Calculated properties

HgO3Zn2 (space group No. 43) | HSE06 hybrid DFT | computed gap between filled and empty levels: 0.927 eV
F8MgSb2, point defect Vac_Sb^× in a sheet, 33-atom cell, from the pure elements | N12 (remark: doubtful: it includes the strain energy of another functional's geometry) | formation energy: 6.54 eV
O6Ta2Zn (space group No. 44) | r2SCAN meta-GGA | formation energy: -2.74 eV/atom
OSc3Zn (space group No. 221) | HSE06 hybrid DFT | Poisson's ratio (Hill average): 0.187 | longitudinal speed of sound in a polycrystal: 7.109 km/s | transverse speed of sound in a polycrystal: 4.411 km/s | elastic Debye temperature: 568.7 K